DFT results

With LAK on r2SCAN geometries, we obtain for an O atom (bonded to 3 In; 2.96 Å from the defect) at an O vacancy (charge 0; the missing O was bonded to 3 In; nearest metals In at 1.7 Å, In at 1.8 Å, In at 2.8 Å, In at 3.3 Å and In at 3.7 Å) in amorphous InZnO_x (In/Zn = 2/1) (remark: such values missed their lab check; a learned potential made the glass) a NQCC C_Q for ¹⁷O of -5.18 MHz.
With HSE06 on r2SCAN geometries, we obtain for an O atom (bonded to 2 Ga and 1 Zn; 3.11 Å from the defect) at an O vacancy holding two H (charge +2; as one H on metal and a hydroxyl; the missing O was bonded to 2 In and 1 Zn; nearest metals In at 2.0 Å, Zn at 2.5 Å, Zn at 2.8 Å, Zn at 3.7 Å and Ga at 4.0 Å) in a-InGaZnO4 at a low density of 4.75 g/cm³ (remark: such values missed their lab check; a learned potential made the glass; includes a lasting rearrangement of the glass) a NQCC C_Q for ¹⁷O of -4.62 MHz.